formula	symmetry	case	theory	remark	result
La3Ni3Zn	Cmcm	dilute Sn solute	r²SCAN	it replaces Zn; with a chemical potential of -0.55 eV for the replaced atom	heat of solution from its element -1.49 eV
Sc3Rh4Cu	R-3m	(11-20) facet, Sc3Rh4Cu-terminated, with Sc3Rh4Cu beneath	r²SCAN	-	tensile surface stress averaged over directions 2.1 N/m
LaOS	Cmce	-	r²SCAN	-	nearest neighbours (S–S) 2.10 Å; nearest neighbours (La–O) 2.39 Å
HfO2	Pca21	interstitial Ar	r²SCAN with HSE06 band edges	-	transition level above valence band (+4/+3) 0.12 eV; transition level below conduction band (+4/+3) 5.96 eV; transition level above valence band (+3/+2) 0.90 eV; transition level below conduction band (+3/+2) 5.19 eV; transition level above valence band (+2/0) 1.36 eV; transition level below conduction band (+2/0) 4.73 eV
LiFe6Ge4	R-3m	(01-12) surface, ending in Fe over Ge	r²SCAN	-	work function 4.58 eV
BiO2	C2/c	(110) facet, terminated by half a layer of Bi, with O beneath, from the bulk band edges	r²SCAN	-	ionization potential 5.75 eV
NiPt3Si4	P2_1/m	(10-1) facet, PtSi-terminated, with Ni beneath	r²SCAN	-	tensile surface stress averaged over directions 3.1 N/m
maricite-type AgMgVO4	-	Ag vacancy defect (Va_Ag)	r²SCAN with HSE06 band edges	further charges may be stable	transition level above valence band (0/-1) 0.64 eV; transition level below conduction band (0/-1) 3.17 eV
BPS4	I222	-	r²SCAN+rVV10	-	energy of formation -0.35 eV per atom
monoclinic ZrO2	-	C on the O site paired with interstitial F (C_O–F_i)	r²SCAN	C_O–F_i(-1) can rearrange into a lower defect; the host may rearrange around C_O–F_i(-1); C_O–F_i can rearrange into a lower defect	transition level above valence band (-1/-3) 2.90 eV
wurtzstannite Cu2ZnSnS4	-	(010) facet, terminated by 2 S, with 2 Cu beneath	r²SCAN	-	outer atoms move out from slab middle (S) 0.06 Å
HfV2Ga4	I4/mmm	(100) facet, terminated by 2 Ga, with HfV2 beneath	r²SCAN	-	work function 4.52 eV
BaSr3Ti4O12	I4mm	(100) facet, Ti4O8-terminated, with BaSr3O4 beneath and, on the other side, BaSr3O4-terminated, with Ti4O8 beneath	r²SCAN	-	mean surface energy 1.20 J/m²; filled surface states above valence top 0.93 eV; mean tensile surface stress averaged over directions 2.0 N/m
Co2TaTe3	P21/m	-	r²SCAN+rVV10	-	exfoliation energy 23.7 meV/Å²; exfoliation energy 78 meV/atom; layer states at Fermi level 0.33 per eV per atom; layer work function 4.47 eV; layer net moment 0.63 μB per formula unit
La2NiO4	I4/mmm	(103) surface, ending in half a plane of O over O and La, from the bulk band edges	r²SCAN+U	-	ionization potential 4.65 eV
Bi3(TeO6)(BO3)	P6_3	(10-10) facet, terminated by half a layer of O, with half a layer of O and O beneath	r²SCAN	-	empty surface states below conduction bottom 0.24 eV; tensile surface stress averaged over directions 1.1 N/m
SrGeO3	P-1	Ge vacancy defect (VGe), site 2i at 0.25 0.79 0.71	r²SCAN with HSE06 band edges	-	unpaired electrons (charge -4) 0.00
Ca3WO6	P2_1/c	(001) facet, O-terminated, with Ca beneath, from the bulk band edges	HSE06	-	ionization potential 6.07 eV
beta-Li3PO4	Pmn2_1	Li self-interstitial (Li_i), in the growth that favours it most	r²SCAN with HSE06 band edges	further charges may be stable	formation energy with Fermi level in mid gap 0.58 eV
CuTaO3	C2/m	(110) facet, O-terminated, with O and Cu beneath, from the bulk band edges	r²SCAN	-	ionization potential 5.92 eV
La3Pd2CuIn3	P-62m	(10-10) surface, ending in La over Pd	r²SCAN	-	work function 2.67 eV
okayamalite (Ca2SiB2O7)	-	O vacancy defect (VO), site 8f at 0.08 0.18 0.81, in the growth that favours it most	r²SCAN with HSE06 band edges	further charges may be stable	formation energy with Fermi level in mid gap 1.66 eV
beta-Ga2O3	C2/m	Hf on the Ga site paired with Li on the Ga site (HfGa–LiGa)	HSE06	-	binding energy (positive if they attract) (Hf_Ga(+1) + Li_Ga(+1) → Hf_Ga–Li_Ga(+2)) -0.17 eV; binding energy (positive if they attract) (Hf_Ga(+1) + Li_Ga(0) → Hf_Ga–Li_Ga(+1)) 0.22 eV; binding energy (positive if they attract) (Hf_Ga(+1) + Li_Ga(-1) → Hf_Ga–Li_Ga(0)) 0.71 eV; binding energy (positive if they attract) (Hf_Ga(+1) + Li_Ga(-2) → Hf_Ga–Li_Ga(-1)) 1.17 eV
PuVBr6	C2/m	-	r²SCAN+U+rVV10	-	volume 30.4 Å³ per atom